Computed values

compound; space group; theory; E_f [eV/atom]
Y5Bi4Te; I4/m; r2SCAN+rVV10; -1.25
BaSr2Al5; P6_3/mmc; r²SCAN; -0.31
Rb2TcI4Cl2; C2/m; r2SCAN+rVV10; -1.19
Zr2Rh5Sn; Pbam; r²SCAN; -0.89